formula & system & theory & remark & Eth (thermochemical, 0 K) [eV] \\
\hline
loss of Br⁻ from SnHBr on gas-phase electron attachment to leave neutral SnH & - & ωB97M-V//ωB97X-D3(BJ) & not checked against measurements & -0.01 \\
gas-phase dissociative ionization e⁻ + AlCl2(OMe) → AlCl2⁺ + OCH3 + 2 e⁻ & - & r²SCAN-D4//ωB97X-D3(BJ) & not checked against measurements & 12.49 \\
the gas-phase dissociative ionization e⁻ + CHBrI2 → CHI2 + Br⁺ + 2 e⁻ & - & r²SCAN-D4//ωB97X-D3(BJ) & - & 14.15 \\
the gas-phase dissociative electron attachment e⁻ + Ge(NH2) → Ge + NH2⁻ & - & ωB97M-V//ωB97X-D3(BJ) & not checked against measurements; an atom's spin-orbit lowering may be too small & 2.96 \\
the gas-phase dissociative ionization e⁻ + Mo(NtBu)(NH2) → Mo(NH2) + NtBu⁺ (rearranged) + 2 e⁻ & - & PBE0-D3(BJ)//ωB97X-D3(BJ) & not checked against measurements; a structure keeps a stray imaginary mode & 10.44 \\
loss of Cl⁻ from RuCl3(NH2) on gas-phase electron attachment to leave neutral RuCl2(NH2) & - & B2GP-PLYP-D3(BJ)//ωB97X-D3(BJ) & not checked against measurements & -0.72 \\
gas-phase dissociative ionization e⁻ + BCl2(dmp) → BCl2 + dmp⁺ (rearranged) + 2 e⁻ & dmp: 3-dimethylaminopropyl & r²SCAN-D4//ωB97X-D3(BJ) & not checked against measurements & 10.07 \\
gas-phase dissociative ionization e⁻ + AlCl2(OSiMe3) → AlCl(OSiMe3)⁺ (rearranged) + Cl + 2 e⁻ & - & PBE0-D3(BJ)//ωB97X-D3(BJ) & not checked against measurements & 11.64 \\
the gas-phase dissociative ionization e⁻ + CuCl(NCMe) → CuCl⁺ + MeCN + 2 e⁻ & NCMe: acetonitrile & CCSD(T)//ωB97X-D3(BJ) & not checked against measurements & 12.06 \\
the gas-phase ion-pair formation e⁻ + AuBr2 → AuBr⁺ + Br⁻ + e⁻ & - & PBE0-D3(BJ)//ωB97X-D3(BJ) & not checked against measurements & 8.82 \\
gas-phase dissociative electron attachment e⁻ + Co(CO)2(NO)(CNMe) → Co(CO)2(CNMe) + NO⁻ & CNMe: methyl isocyanide & PBE0-D3(BJ)//ωB97X-D3(BJ) & not checked against measurements & 1.66 \\
the gas-phase dissociative electron attachment e⁻ + MoCl2(CO) → MoCl(CO)⁻ + Cl & - & PBE0-D3(BJ)//ωB97X-D3(BJ) & not checked against measurements; a ground state's spin is unsure & 2.10 \\
gas-phase negative ion formation via e⁻ + ZrCl3(NC4H8) → ZrCl2(NC4H8)⁻ + Cl & ligand: pyrrolidino & r²SCAN-D4//ωB97X-D3(BJ) & not checked against measurements & 4.41 \\
gas-phase dissociative electron attachment e⁻ + α-terpinene → C7H9 (SMILES CC1=CC=[C]CC1) + iPr⁻ & parent molecule: 1-isopropyl-4-methyl-1,3-cyclohexadiene & ωB97M-V//ωB97X-D3(BJ) & not checked against measurements & 4.55 \\
polar dissociation of an isolated CF2BrCF2Br molecule to CF2BrCF2⁺ and Br⁻ by electron impact & parent molecule: 1,2-dibromotetrafluoroethane & B2GP-PLYP-D3(BJ)//ωB97X-D3(BJ) & not checked against measurements & 8.32 \\
CH3CHF + F⁺ + 2e⁻ channel in the electron ionization of gas-phase CH3CHF2 & parent molecule: 1,1-difluoroethane & r²SCAN-D4//ωB97X-D3(BJ) & - & 22.53 \\
gas-phase ion-pair formation e⁻ + BH2(NMe3) → BH(NMe3)⁺ + H⁻ + e⁻ & - & r²SCAN-D4//ωB97X-D3(BJ) & not checked against measurements & 9.11 \\
gas-phase dissociative ionization e⁻ + Si(NMe2)4 → Si(NMe2)3 + NMe2⁺ + 2 e⁻ & - & B2GP-PLYP-D3(BJ)//ωB97X-D3(BJ) & not checked against measurements; a ground state's spin is unsure; the ion is taken intact, though it has a lower isomer & 13.01 \\
gas-phase dissociative ionization e⁻ + i-C3F7CN → CF3CF(CF2)CN⁺ + F + 2 e⁻ & parent molecule: heptafluoroisobutyronitrile & PBE0-D3(BJ)//ωB97X-D3(BJ) & - & 14.36 \\
NbI3 + I⁺ + 2e⁻ channel in the electron ionization of gas-phase NbI4 & - & r²SCAN-D4//ωB97X-D3(BJ) & not checked against measurements; includes a large, rough spin-orbit shift & 13.28 \\
gas-phase dissociative electron attachment e⁻ + SnH3(NEt2) → SnH2(NEt2)⁻ + H & - & PBE0-D3(BJ)//ωB97X-D3(BJ) & not checked against measurements & 1.07 \\
gas-phase negative ion formation via e⁻ + ReBr3 → ReBr2⁻ + Br & - & ωB97M-V//ωB97X-D3(BJ) & not checked against measurements & 0.17 \\
gas-phase dissociative electron attachment e⁻ + SnMe3(OAc) → SnMe2(OAc)⁻ (rearranged) + CH3 & - & B2GP-PLYP-D3(BJ)//ωB97X-D3(BJ) & not checked against measurements & 0.71 \\
gas-phase dissociative electron attachment e⁻ + SbMe2(SMe) → SbMe(SMe) + CH3⁻ & - & B2GP-PLYP-D3(BJ)//ωB97X-D3(BJ) & not checked against measurements & 2.38 \\